Computed values

DFT-r2SCAN run on Cu2BaSb2 [I4/mmm, tetragonal] finished: mean Ba Bader volume = 26.9 Å^3, mean Cu Bader volume = 16.6 Å^3, mean Sb Bader volume = 30.6 Å^3